Simulation summary

CCSD(T)//ωB97X-D3(BJ) run on gaseous SO2H2, name: dihydridodioxosulfur (remark: the ion is at best metastable; a dipole-bound anion wouldn't show in this basis) finished: adiabatic electron affinity (EA_a) = -0.16 eV
PBE0-D3(BJ)//ωB97X-D3(BJ) run on gaseous Rh(PF3)⁺, triplet, cation of: (trifluorophosphine)rhodium (remark: the singlet is spin-contaminated, so the true gap is probably about twice this) finished: E(singlet) − E(triplet) = 0.25 eV
LDA run on zinc blende AlN with Zr on 18.8% of the cation sites and compensating vacancies on 6.25% of the cation sites, stress-free, one quasi-random Al36Zr9N48 cell (remark: not checked against measurements) finished: a = 4.442 Å
LAK on r2SCAN geometries run on non-crystalline In–Ga–Zn oxide with [In]:[Ga]:[Zn] = 2:3:1, Ga atom (bonded to 4 O; 3.91 Å from the defect) at an O vacancy holding two H (charge +2; as one H on metal and a hydroxyl; the missing O was bonded to 2 In, 1 Ga and 1 Zn; nearest metals Ga at 1.8 Å, In at 2.2 Å, Zn at 2.5 Å, In at 2.5 Å and In at 3.6 Å) (remark: such values missed their lab check; a learned potential made the glass) finished: ⁷¹Ga C_Q = -20.1 MHz
r2SCAN+rVV10 run on amorphous SiO2, reaction Si-O + H2O → Si-OH + H-O of one molecule with one Si-O bond, at one 1.61 Å bond picked for a low transition state, with the attacked Si bonded to 4 O, and the leaving O to 2 Si at an angle of 132° to the bond (remark: barely checked against measurements; a learned potential made the glass; probably about 0.2 eV too low, to judge by coupled cluster on molecules; a higher saddle may lie on the way) finished: transition-state energy relative to the gas-phase molecule and pristine glass = 0.36 eV, barrier height from the molecule's lowest-energy configuration adjacent to the bond = 0.80 eV
rev-vdW-DF2//r2SCAN+rVV10 run on non-crystalline Si₃N₄ with areal densities of 4.3 F and 4.3 NH per square nanometre, RuO4 adsorbed, lateral cell area: 1.16 nm² (remark: not checked against measurements; one patch of a glass that a learned potential made; the slab has a lower form) finished: E_ads of the molecule (negative = bound) = -0.47 eV
LDA run on wurtzite-type AlN with magnesium substituted on 4.17% and silicon on 4.17% of the cation sites, stress-free, one Al₄₄Mg₂Si₂N₄₈ SQS, homogeneous ferroelectric reversal along the path through the layered-hexagonal nonpolar reference (remark: not checked against measurements) finished: ΔEsw (switching barrier) = 197.6 meV per formula unit, energy offset of the reversed-polarization state from the starting state, without dopant migration = 0.9 meV per formula unit, half the switched polarization along c = 136.1 μC/cm²
DD-PBE0 on HSE06 geometries run on beta-gallium oxide (C2/m), Fe substitutional on Ga (Fe_Ga), charge 0, spin 5/2, on the Ga site with 6 O at a mean 2.00 Å, about Cs symmetry, nucleus: Ga with 4 O at 1.83 to 1.86 Å, 3.3 Å from the atom with the most spin, mean of 2 alike finished: ⁶⁹Ga nuclear quadrupole coupling eQV_zz/h = 14.3 MHz, Voronoi atomic spin population ρ = 0.005 electrons
a mean-field microkinetic model on r2SCAN+rVV10//rev-vdW-DF2 (worse than guessing on published processes) run on thermal ALD of CuAl2 on Al-terminated θ-CuAl2(001) from Cu(P(CH3)3)(acac), then AlH3(N(CH3)3), doses: 10 Pa for 2 s then 100 Pa for 10 s, with 5 s purges, acac: acetylacetonate (remark: this model missed its lab check; the precursor already loosens a ligand as it lands; the model has no sink for the precursor's carbon, so any that stays limits growth; saturation is unsure, as dense layers rebuild the surface; the cycles deposit an excess of the co-reactant's metal, off the film's composition, with solid Al2O3 favoured; the co-reactant alone keeps depositing its own metal) finished: net number of Al atoms deposited per unit area per cycle at 300 °C = 5.6e+06 atoms/nm², net number of Cu atoms deposited per unit area per cycle at 300 °C = 1.2 atoms/nm², net number of Al atoms deposited per unit area per cycle at 400 °C = 1e+07 atoms/nm², net number of Cu atoms deposited per unit area per cycle at 400 °C = 0.28 atoms/nm²
r2SCAN-D4//ωB97X-D3(BJ) run on the gas-phase ion-pair formation e⁻ + ZrMe2 → ZrMe⁺ + CH3⁻ + e⁻ (remark: not checked against measurements; a ground state's spin is unsure) finished: 0 K thermochemical threshold energy = 9.22 eV
rev-vdW-DF2 run on nitrogen interstitial in the subsurface region of RuAl(100) (Al-terminated), N adlayer at 9.8 at./nm² (7 at./cell), most weakly held atom buried at its energetically preferred site 2.15–4.3 Å down, rest of the layer still on the surface (remark: this method missed its lab check on pure metals) finished: energy difference ΔE with respect to N at the surface adsorption site = 1.30 eV
r2SCAN run on H interstitial in an amorphous In-Zn mixed oxide (In:Zn = 1:1 by moles of metal), charge +1, hydroxyl O bonded to Zn at 2.07, 2.07 and 2.07 Å, next O at 1.9 Å from H (remark: a learned potential made the glass; this method's wavenumbers just missed their lab check) finished: ω(O-H), harmonic stretch = 3315 cm-1, O–H distance = 0.987 Å, Bader charge of the hydrogen atom = 0.60 e
r2SCAN run on 0.781 at.% Tl-substituted Ge (Fd-3m, impurity density 3.4×10²⁰ cm⁻³), periodic arrangement of neutral dopant atoms, undoped bulk r2SCAN cell dimensions, without spin-orbit coupling, E_CBM evaluated at L (remark: not checked against measurements) finished: doping shift ΔEv of the lowest-energy component of the split VB edge = -0.523 eV, VBM spectral weight (lowest split component) = 9 %, valence band edge shift due to doping (second split component from the bottom) = 0.103 eV, spectral weight of the second-lowest sublevel of the split valence band edge = 90 %
LAK on r2SCAN geometries run on non-crystalline In–Ga–Zn oxide with [In]:[Ga]:[Zn] = 2:1:3, Ga atom (bonded to 4 O; 3.63 Å from the defect) at interstitial H (charge -1; as H on metal; nearest metals Zn at 1.6 Å, Zn at 1.9 Å, Zn at 2.8 Å, Zn at 3.0 Å and In at 3.1 Å) (remark: such values missed their lab check; a learned potential made the glass; the structure isn't a minimum in HSE06; usually not the lowest form at this charge) finished: ⁷¹Ga C_Q = 16.1 MHz
binary-encounter-Bethe (BEB) theory on Hartree-Fock orbitals with an ωB97M-V threshold run on gaseous Mn(EtCp), name: (ethylcyclopentadienyl)manganese (remark: not checked against measurements; Hartree-Fock's electronic state may differ from DFT's) finished: maximum total electron-impact ionization cross section = 19.5 Å², electron energy at which the ionization cross section peaks = 72 eV
r2SCAN+rVV10 run on substrate-free ZrO₂ film 6 cation layers thick, cut parallel to the (001) plane of the tetragonal P42/nmc crystal, Miller indices referred to a 3.6 × 3.6 × 5.2 Å cell, 1 NH₃ adsorbed per 26 Å² surface cell on each side (remark: not checked against measurements; the film left that phase as it relaxed, and what it became depends on the search; sensitive to the arrangement of H; the k-mesh can miss a band edge) finished: IP (surface with the higher vacuum level) = 6.00 eV, ionization potential (IP) at the face with the lower vacuum level = 5.96 eV, electron affinity (EA) at the higher-vacuum-level face = 2.23 eV, EEA on the low-vacuum-level side of the slab = 2.19 eV, calculated Eg (counting any surface states) = 3.77 eV